PBEsol gives Pb2SrIrO6 in Fm-3m, no. 225 (P = 3 GPa) an electronic density of states near the Fermi level (within about 0.2 eV) of 0.552 states/eV per atom. r2SCAN predicts that CuMgPI in Pmm2, no. 25 (P = 1 GPa) has an electronic density of states near the Fermi level (within about 0.2 eV) of 0.475 states/eV per atom and a mean magnitude of the group velocity on the Fermi surface of 3.294 10⁵ m/s. PBEsol predicts that GeSi6C in Pm (+1.6% uniaxial strain along [010]) has an electronic density of states near the Fermi level (within about 0.2 eV) of 0.090 states/eV per atom, an energy relative to the unstrained structure of 1.898 meV atom⁻¹ and an axial stress under uniaxial loading (tensile positive) of 2.369 GPa. LDA predicts that VSiCSn in Pmm2 (remark: not the ground state; doubtful) has an electronic density of states near the Fermi level (within about 0.2 eV) of 0.959 states/eV per atom and a mean magnitude of the group velocity on the Fermi surface of 1.994 10⁵ m/s. r2SCAN gives Pt4SiGe3 in Pm (+1% biaxial strain in the (100) plane) an electronic density of states near the Fermi level (within about 0.2 eV) of 0.245 states/eV per atom, an energy relative to the unstrained structure of 2.263 meV atom⁻¹ and an average in-plane stress (σ_xx + σ_yy)/2 (tensile > 0) of 2.157 GPa. LDA predicts that Hf2Si3C4Ge in R3m has an electronic density of states near the Fermi level (within about 0.2 eV) of 0.167 states/eV per atom. PBEsol predicts that PtPdSi2 in Pmn21 (+2% uniaxial strain along [010]) has an electronic density of states near the Fermi level (within about 0.2 eV) of 0.244 states/eV per atom. r2SCAN gives Ag5CuSn2 in Pmm2, no. 25 an electronic density of states near the Fermi level (within about 0.2 eV) of 0.283 states/eV per atom. LDA predicts that a free-standing 2D crystal of WReSe3Te has an electronic density of states near the Fermi level (within about 0.2 eV) of 0.437 states/eV per atom. PBEsol gives orthorhombic chromium monoboride an electronic density of states near the Fermi level (within about 0.2 eV) of 0.670 states/eV per atom, a mean magnitude of the group velocity on the Fermi surface of 3.382 10⁵ m/s, a direction-averaged ω_p of 5.400 eV and a directionally averaged resistivity–mean free path product of 6.525 10⁻¹⁶ Ω m². PW91 predicts that CaLuAl4Ge4 in P2/m (on the lattice of SrLuAl4Ge4) has an electronic density of states near the Fermi level (within about 0.2 eV) of 0.218 states/eV per atom. PBEsol predicts that PtFe in P4/mmm, no. 123 (using the MnFe cell parameters) has an electronic density of states near the Fermi level (within about 0.2 eV) of 1.193 states/eV per atom, a mean magnitude of the group velocity on the Fermi surface of 5.108 10⁵ m/s and a maximum local spin moment of 0.000 Bohr magnetons. In the lab, unstrained PtFe (CuAuI type, P4/mmm) shows an ordered moment of 2.8 μB (for Fe, 300 K, atomically ordered). WC gives CuAl3 in I4/mmm, no. 139 an electronic density of states near the Fermi level (within about 0.2 eV) of 0.335 states/eV per atom and a mean magnitude of the group velocity on the Fermi surface of 12.79 10⁵ m/s. PW91 gives AuS (gold monosulfide) in P6_3mc, no. 186 an electronic density of states near the Fermi level (within about 0.2 eV) of 0.771 states/eV per atom and a mean magnitude of the group velocity on the Fermi surface of 4.263 10⁵ m/s. PBE gives Ba2ZrTiSe6 in Pmm2 (remark: doubtful: the k-mesh, or the interpolation on it, may be too coarse) an electronic density of states near the Fermi level (within about 0.2 eV) of 0.108 states/eV per atom. PW91 predicts that Ti2InC in P63/mmc (at 12 GPa) has an electronic density of states near the Fermi level (within about 0.2 eV) of 0.309 states/eV per atom. RPBE predicts that Mo3Ag in P2/m, no. 10 has an electronic density of states near the Fermi level (within about 0.2 eV) of 0.773 states/eV per atom. WC gives CoPt2NiAl4 in I4mm, no. 107 an electronic density of states near the Fermi level (within about 0.2 eV) of 0.429 states/eV per atom, a near-E_F spin polarization of 10.39 % and a maximum local spin moment of 0.489 Bohr magnetons. PBEsol predicts that MoW3 in Fm-3m has an electronic density of states near the Fermi level (within about 0.2 eV) of 0.517 states/eV per atom. PW91 predicts that rutile tellurium(IV) oxide (remark: doubtful) has an electronic density of states near the Fermi level (within about 0.2 eV) of 0.039 states/eV per atom. LDA gives Fe2CoNi in P4/mmm, no. 123 (under uniaxial strain of -0.5% in the [001] direction) an electronic density of states near the Fermi level (within about 0.2 eV) of 1.143 states/eV per atom, a mean magnitude of the group velocity on the Fermi surface of 2.443 10⁵ m/s, a near-E_F spin polarization of -73.86 %, a maximum local spin moment of 2.585 Bohr magnetons, an energy relative to the unstrained structure of 0.122 meV atom⁻¹ and an axial stress under uniaxial loading (tensile positive) of -0.823 GPa. r2SCAN+rVV10 predicts that SnPt2Te6 in P-3m1, no. 164 (under uniaxial strain of -2.4% in the [0001] direction) has an electronic density of states near the Fermi level (within about 0.2 eV) of 0.425 states/eV per atom. PBEsol gives RuPt in P-6m2, no. 187 (P = 4 GPa) an electronic density of states near the Fermi level (within about 0.2 eV) of 1.330 states/eV per atom and a mean magnitude of the group velocity on the Fermi surface of 3.717 10⁵ m/s. PBE gives α-tungsten silicide ((100) in-plane biaxial strain of -2.25%, no out-of-plane cell relaxation) an electronic density of states near the Fermi level (within about 0.2 eV) of 0.087 states/eV per atom, an energy relative to the unstrained structure of 26.36 meV atom⁻¹ and an average in-plane stress (σ_xx + σ_yy)/2 (tensile > 0) of -14.37 GPa. r2SCAN predicts that CsCl-type TiRu (+0.8% equibiaxial strain in (110)) has an electronic density of states near the Fermi level (within about 0.2 eV) of 0.240 states/eV per atom, a mean magnitude of the group velocity on the Fermi surface of 6.619 10⁵ m/s, an energy relative to the unstrained structure of 2.238 meV atom⁻¹ and an average in-plane stress (σ_xx + σ_yy)/2 (tensile > 0) of 3.064 GPa. r2SCAN gives L12 Pt3Sn in Pm-3m an electronic density of states near the Fermi level (within about 0.2 eV) of 0.280 states/eV per atom, a mean magnitude of the group velocity on the Fermi surface of 3.257 10⁵ m/s, a Voigt–Reuss–Hill shear modulus of 66.63 GPa, a Hill Young's modulus E_H of 181.9 GPa, an elastic modulus C11 of 299.6 GPa and an elastic modulus C12 of 187.0 GPa. LDA predicts that BaAg3Ga4 in P4/mmm, no. 123 (using the BaCu3Ga4 cell parameters) has an electronic density of states near the Fermi level (within about 0.2 eV) of 0.409 states/eV per atom. PBEsol gives GeSb2SeTe3 in R3m (-2.4% uniaxial strain along [0001]) (remark: doubtful) an electronic density of states near the Fermi level (within about 0.2 eV) of 0.325 states/eV per atom. PBE gives IrNiGe in P6_3/mmc, no. 194 an electronic density of states near the Fermi level (within about 0.2 eV) of 0.515 states/eV per atom. SCAN gives alpha-Sn in Fd-3m (-1.6% uniaxial strain along [001]) an electronic density of states near the Fermi level (within about 0.2 eV) of 0.098 states/eV per atom. WC gives Heusler Co2FeIn (remark: doubtful) an electronic density of states near the Fermi level (within about 0.2 eV) of 0.321 states/eV per atom and a near-E_F spin polarization of 31.15 %. PBEsol gives TaTi3Si4 in Pmmm (-1.5% uniaxial strain along [100]) an electronic density of states near the Fermi level (within about 0.2 eV) of 0.568 states/eV per atom, an energy relative to the unstrained structure of 1.561 meV atom⁻¹ and an axial stress under uniaxial loading (tensile positive) of -2.453 GPa.